DFT results

PET-OMat-S (machine-learned potential) predicts that ScZrMnCo (P4mm) has a mean atomic volume of 16 Å³ per atom.

GFN1-xTB (tight binding) predicts that zinc-blende aluminum phosphide (+1.6% equibiaxial strain in (001), other strain components zero) has an elastic strain energy of 4.909 meV atom⁻¹ and a mean biaxial stress (tension positive) of 2.229 GPa.

PBEsol+D3 predicts that ordered Mg0.4Zn0.6O (R3m) has a lowest zone-center optical phonon frequency (negative if imaginary) of 55.82 cm^-1.

PBE gives NiCu (Pm-3m) (at 12 GPa) a calculated Eg of 0.0 eV.